With r2SCAN+rVV10, we obtain for MgInAsTe in Pmn21 a density ρ of 4.65 g/cm^3, an E<sub>compound</sub> − E<sub>competing</sub> phases of 48 meV per atom and an energy of cohesion of 3.15 eV/atom.

Calculations on In2 S5 Zn2 in P-3m1, trigonal with r2SCAN+rVV10 yield a density ρ of 4.31 g/cm^3, an E<sub>compound</sub> − E<sub>competing</sub> phases of 144 meV per atom, an energy of cohesion of 3.40 eV/atom and a DOS at E<sub>F</sub> of 0.10 per eV per atom.

With HSE06, we obtain for Br4 Rb2 Si1 in P2<sub>1</sub>/m, monoclinic a theoretical energy band gap of 4.07 eV.

With r²SCAN, we obtain for Cu1 Ga2 Li1 S4 in I-4, tetragonal a density ρ of 3.67 g/cm^3 and an energy of cohesion of 3.82 eV/atom.

Calculations on KLi9Ba17Sc9Ge12Si6 in Pmm2 with r2SCAN+rVV10 yield a density ρ of 4.27 g/cm^3, an E<sub>compound</sub> − E<sub>competing</sub> phases of 32 meV per atom, an energy of cohesion of 3.76 eV/atom and a DOS at E<sub>F</sub> of 0.31 per eV per atom.

With r²SCAN, we obtain for As1 Bi1 O5 Si1 in Cc, monoclinic a G-modulus of 44 GPa and a Young's modulus of 107 GPa.

Calculations on Eu3 Ga1 O1 in Imma, orthorhombic with r²SCAN yield a magnetization M of 0.00 μB/atom.

Calculations on ordered In<sub>0.5</sub>Al<sub>0.5</sub>P in Pna2<sub>1</sub>, orthorhombic with HSEsol yield a V/N of 22.4 Å3/atom.

Calculations on Ru5 Ta4 in I4/mmm, tetragonal with r²SCAN yield a G-modulus of 43 GPa and a Young's modulus of 121 GPa.

Calculations on a (120)-oriented surface of H4 Li4 Rh1 in I4/m, tetragonal with r²SCAN yield an electron work function of 1.42 eV.

Calculations on Hf3CN2 in Immm with r²SCAN yield a V/N of 11.9 Å3/atom.

Calculations on Ca8Cd7As6Se6 in Cm with r²SCAN yield a bulk modulus of 54 GPa.

Calculations on the (103) surface of MgNi2O3 in Immm with r2SCAN+U yield a specific surface energy of 1.12 J m-2.

Calculations on Al3 As3 Mg1 Te1 in P3m1, trigonal with r2SCAN+rVV10 yield a heat of formation of -0.63 eV/atom.

With r²SCAN, we obtain for paracelsian (barium aluminum silicate) a density ρ of 3.33 g/cm^3, an E<sub>compound</sub> − E<sub>competing</sub> phases of -51 meV per atom and an energy of cohesion of 6.45 eV/atom. Experiment gives BaAl2Si2O8 (P21/c) a density of 3.31 g/cm³ (paracelsian, single crystal).

With HSE06, we obtain for SrMnO3 in R-3m a magnetization M of 0.00 μB/atom.

With HSE06, we obtain for Ag7 Cl42 Li1 Rb13 Tb7 in R3, rhombohedral (remark: 4f levels left out) a theoretical E<sub>g</sub>^dir of 5.25 eV.

With r²SCAN, we obtain for a (110)-oriented surface of H-lanthanum orthoborate an IP of 6.07 eV.

Calculations on C3 Hf2 Mo1 in C2/m, monoclinic with r²SCAN yield a bulk modulus of 276 GPa.

With r2SCAN+U, we obtain for Ni17 O20 Rh2 in P-1, triclinic a density ρ of 6.86 g/cm^3.

Calculations on BiSn5Se6 in P21/m with optB86b-vdW yield a magnetization M of 0.00 μB/atom.

Calculations on Ti2TaGe2C2 in R-3m with r²SCAN yield a G-modulus of 102 GPa and a Young's modulus of 256 GPa.

Calculations on Li2NdCuOSeS in P4/nmm with r2SCAN+rVV10 yield a V/N of 16.4 Å3/atom.

Calculations on AlN in P42/mnm with r²SCAN yield a density ρ of 3.14 g/cm^3, an E<sub>compound</sub> − E<sub>competing</sub> phases of 33 meV per atom and an energy of cohesion of 5.79 eV/atom. In the lab, AlN (2H, P63mc) shows a density of 3.26 g/cm³. In the lab, AlN (P63mc) shows a cohesive energy of 5.76 eV per atom (heats of formation).